First-principles data

[HSE06 ΔSCF on r2SCAN+rVV10 geometries] silanol-terminated SiO2 (α-cristobalite, (101) face) with 4.9 single ≡Si–OH sites per nm², C atom (in C5H9N2, which has no bond to the surface; bonded to H and 2 N) of reacted 1,3-dimethylimidazol-2-ylidene (turned into C5H9N2 (with H from the slab, with no bond to the surface)), coverage = 0.61/nm2 (remark: not checked against measurements; other products may be lower): core-level C 1s binding-energy shift (relative to C bonded to 2 N in gaseous IMe) = 2.90 eV